BiRhS<sub>2</sub> (#156) was studied in r2SCAN+rVV10, where its reflectivity (450 nm) equals 46 %, its reflectivity (550 nm) equals 49 %, its reflectivity (633 nm) equals 48 % and its reflectivity (650 nm) equals 49 %.

TiW (#59) was studied in DFT-r2SCAN, where its reflectivity (450 nm) equals 52 %, its reflectivity (550 nm) equals 56 %, its reflectivity (633 nm) equals 56 % and its reflectivity (650 nm) equals 57 %.

TmCuAs<sub>2</sub> (#129) was studied in DFT-r2SCAN, where its reflectivity (450 nm) equals 38 %, its reflectivity (550 nm) equals 45 %, its reflectivity (633 nm) equals 49 % and its reflectivity (650 nm) equals 49 %.

In2AsSe (R-3m) was studied in DFT-r2SCAN, where its reflectivity (450 nm) equals 51 %, its reflectivity (550 nm) equals 40 %, its reflectivity (633 nm) equals 30 % and its reflectivity (650 nm) equals 29 %.

Pt2Au7 (P-62m) was studied in DFT-r2SCAN, where its reflectivity (450 nm) equals 53 %, its reflectivity (550 nm) equals 59 %, its reflectivity (633 nm) equals 62 % and its reflectivity (650 nm) equals 62 %.

Within DFT-r2SCAN, TaCoB<sub>3</sub> (#63) is found to have a reflectivity (450 nm) of 51 %, a reflectivity (550 nm) of 55 %, a reflectivity (633 nm) of 58 % and a reflectivity (650 nm) of 58 %.

Within DFT-r2SCAN, TiRhSi2 (Pnma) is found to have a reflectivity (450 nm) of 51 %, a reflectivity (550 nm) of 56 %, a reflectivity (633 nm) of 56 % and a reflectivity (650 nm) of 55 %.

Within DFT-r2SCAN, Sc<sub>4</sub>AgGaAl<sub>2</sub> (#166) is found to have a reflectivity (450 nm) of 50 %, a reflectivity (550 nm) of 52 %, a reflectivity (633 nm) of 54 % and a reflectivity (650 nm) of 54 %.

alpha-ThSi2-type lanthanum digermanide (#141) was studied in DFT-r2SCAN, where its reflectivity (450 nm) equals 50 %, its reflectivity (550 nm) equals 56 %, its reflectivity (633 nm) equals 55 % and its reflectivity (650 nm) equals 56 %.

Within DFT-r2SCAN, Y<sub>2</sub>RuIn<sub>8</sub> (#123) is found to have a reflectivity (450 nm) of 63 %, a reflectivity (550 nm) of 64 %, a reflectivity (633 nm) of 63 % and a reflectivity (650 nm) of 63 %.

Pd<sub>9</sub>Cu<sub>2</sub>Sn (#123) was studied in DFT-r2SCAN, where its reflectivity (450 nm) equals 59 %, its reflectivity (550 nm) equals 64 %, its reflectivity (633 nm) equals 68 % and its reflectivity (650 nm) equals 69 %.

Ba<sub>2</sub>Cu<sub>3</sub>Ge<sub>5</sub> (#72) was studied in DFT-r2SCAN, where its reflectivity (450 nm) equals 50 %, its reflectivity (550 nm) equals 51 %, its reflectivity (633 nm) equals 53 % and its reflectivity (650 nm) equals 53 %.

Co<sub>3</sub>Pd<sub>5</sub> (#123) was studied in DFT-r2SCAN, where its reflectivity (450 nm) equals 62 %, its reflectivity (550 nm) equals 67 %, its reflectivity (633 nm) equals 68 % and its reflectivity (650 nm) equals 69 %.

Mg<sub>4</sub>RhPd (#123) was studied in DFT-r2SCAN, where its reflectivity (450 nm) equals 50 %, its reflectivity (550 nm) equals 48 %, its reflectivity (633 nm) equals 69 % and its reflectivity (650 nm) equals 71 %.

Ti<sub>5</sub>TaNb<sub>2</sub> (#8) was studied in DFT-r2SCAN, where its reflectivity (450 nm) equals 54 %, its reflectivity (550 nm) equals 53 %, its reflectivity (633 nm) equals 54 % and its reflectivity (650 nm) equals 55 %.

Within DFT-r2SCAN, SrZnAl (#187) is found to have a reflectivity (450 nm) of 29 %, a reflectivity (550 nm) of 53 %, a reflectivity (633 nm) of 68 % and a reflectivity (650 nm) of 71 %.